First-principles data

CSY2 (No. 194)
functional: HSE06 hybrid DFT
volume: 19 Å³ per atom

MnRh5Zn6(001) (No. 71)
functional: r2SCAN meta-GGA
work function: 4.8 eV

Cd2Dy (No. 191)
functional: r2SCAN meta-GGA
remark: 4f moments left out
net magnetic moment: 0.0 μB per atom

La16Pd15Sb32Sn (No. 121)
functional: r2SCAN+rVV10
shear modulus: 31 GPa
Young's modulus: 81 GPa

TaW7 (P4/mmm)
functional: r2SCAN meta-GGA
bulk modulus: 305 GPa

AgAlMg14 (No. 123)
functional: r2SCAN meta-GGA
formation energy: 0.0 eV per atom

FeGa3Sc (No. 221)
functional: r2SCAN meta-GGA
bulk modulus: 95 GPa

In3Mg6Pd (No. 11)
functional: r2SCAN meta-GGA
formation energy: -0.2 eV per atom

AlPrTc (No. 74)
functional: r2SCAN meta-GGA
shear modulus: 46 GPa
Young's modulus: 121 GPa

Heusler Ag2InY
functional: r2SCAN+rVV10
bulk modulus: 90 GPa

Nb3Cr3N (Fd-3m), (110) surface
functional: r2SCAN+rVV10
surface energy: 2.9 J/m²

Al2Ir2La (No. 129), face: (0 0 1)
functional: r2SCAN meta-GGA
share of the equilibrium shape on {001}: 3.7 %

GeIn2MgN4 (No. 121)
functional: r2SCAN+rVV10
formation energy: -0.4 eV per atom

AlB31N32 (No. 44)
functional: HSE06+D3
calculated band gap: 5.5 eV

Zr8C3N2 (C2/m), (111) surface
functional: r2SCAN+rVV10
work function: 3.3 eV

CaGa16Ge8N32Zn7 (No. 121)
functional: r2SCANh
formation energy: -0.5 eV per atom